First-principles data

Crystal & Symmetry & Case & Method & Average volume per atom [Å³ per atom] \\
\hline
rhombohedral BiAlO$_3$ & R3c, No. 161 & - & PET-OMat-S (machine-learned potential) & 11.4 \\
Mg$_2$CdZnO$_4$ & R-3m, No. 166 & under 10 GPa & r²SCAN & 9.8 \\
Hg$_3$SeTe$_2$ & I-4m2, No. 119 & - & BEEF-vdW & 36.2 \\
Si$_4$C$_3$Ge & P-43m, No. 215 & under 1.5 GPa & MS1 & 12.6 \\
CaNiSn$_3$ & I4mm, No. 107 & - & LDA & 22.4 \\
Ca$_2$Au$_3$Si & R-3m, No. 166 & - & HSE06 & 20.3 \\
Ta$_3$InB & Pm-3m, No. 221 & - & GGA-PBEsol & 16.5 \\
Lu$_4$SnC$_2$Sb & P-6m2, No. 187 & - & AM05 & 19.8 \\
Ta$_3$C$_2$ & R-3m, No. 166 & - & r²SCAN & 12.7 \\
BaRu$_2$BGe$_2$ & P4/mmm, No. 123 & - & PET-OMAD-S (machine-learned potential) & 17.6 \\
Mg$_3$Ir$_2$ZnSi$_2$ & P3m1, No. 156 & - & HSE06 & 16.0 \\
Ti$_5$Co & P4/mmm, No. 123 & - & r²SCAN & 15.9 \\
NaLiBe$_2$Bi$_2$ & P-3m1, No. 164 & - & PET-OMat-S (machine-learned potential) & 21.6 \\
TaRh2Al & P4/mmm & - & AM05 & 14.2 \\
TiV$_5$W$_2$ & I4/mmm, No. 139 & - & r2SCAN+SOC & 14.3 \\
PbSn$_3$Te$_4$ & Cmmm, No. 65 & - & PET-OMat-S (machine-learned potential) & 33.6 \\